Simulation summary

InGaZnO4 (amorphous, quench rate = 3 K/ps), In atom (bonded to 6 O; 3.23 Å from the defect) at interstitial H (charge +1; as a hydroxyl; nearest metals Ga at 2.3 Å, Ga at 2.4 Å, In at 2.6 Å, Ga at 3.0 Å and Ga at 3.0 Å) by r2SCAN (remark: not checked against measurements; a learned potential made the glass; without the cell's charged background, about 0.2 eV higher per unit of positive charge; with the core hole its sign may differ) → initial-state indium 1s core-electron binding energy minus its mean value in the film without defects 0.18 eV, change in the atom's initial-state In 1s binding energy on introducing the defect 0.04 eV